Simulation summary

Formula & Space group & Case & Method & Remark & Result \\
\hline
Sr$_2$ZrO$_3$F$_2$ & No. 129 & in the Sr$_2$TiO$_3$F$_2$ lattice & PBEsol & without LO-TO splitting & maximum zone-center phonon frequency (no LO-TO splitting) 791 cm^-1 \\
CdAs$_2$ (cadmium diarsenide) & No. 98 & - & PET-MAD-S 1.6 (machine-learned potential) & - & directionally averaged lattice thermal conductivity κ$_L$ at 300 K 3.296 W/(m·K); lattice thermal conductivity perpendicular to the c axis at 300 K 2.614 W/(m·K); lattice thermal conductivity parallel to c (300 K) 4.661 W/(m·K); κ$_l$,avg (300 K, no isotope scattering) 3.317 W/(m·K) \\
Zr2AuCu & Pmm2 & - & PBEsol & without LO-TO splitting & maximum zone-center phonon frequency (no LO-TO splitting) 206 cm^-1 \\
NbSe$_2$ (niobium(IV) selenide) & No. 166 & - & LDA & - & lowest zone-center optical phonon frequency (negative if imaginary) 150.2 cm^-1 \\